Computed values

[r²SCAN] Ba3Si2B6O16 [No. 2], neutral B vacancy (V_B), 2i site at (0.47, 0.3, 0.98), B-rich conditions: formation energy before relaxation = 10.87 eV, total magnetic moment change ΔM = 1 μ_B